First-principles data

* Zr3TiO [Pm-3m]: PBEsol+U bulk elastic modulus 141 GPa
* AlSb [F-43m], -1% biaxial strain in the (111) plane: DFT (PBEsol) E(ε) − E(0) 2.274 meV/atom, average in-plane normal stress (+ tensile, − compressive) -1.192 GPa
* Cr2O [P-3m1], on the lattice of V2O: DFT (PBEsol) density of states N(E) averaged over approximately E_F ± 0.2 eV 1.198 states/eV per atom, average Fermi velocity 2.480 10⁵ m/s, spin polarization ratio near the Fermi energy 18.04 %, maximum local spin moment 0.791 Bohr magnetons
* GeCl4 [I-42m]: DD-r2SCANH theoretical minimum vertical band gap 8.529 eV
* Sc2InYN4 [Cmmm, no. 65]: DFT (PBEsol) average volume per atom 12 A^3/atom
* GeSiN2O [Cm, no. 8], +1.5% biaxial strain in the (001) plane: hybrid DFT (HSE06) theoretical bandgap energy 5.2 eV
* InB3P2Sb2 [C2, no. 5]: PET-OMat-S (machine-learned potential) average volume per atom 18 A^3/atom
* Ta2MoIr [P4/mmm, no. 123]: optB88-vdW (remark: doubtful: it includes the strain energy of another functional's geometry) ΔE_f -0.4 eV per atom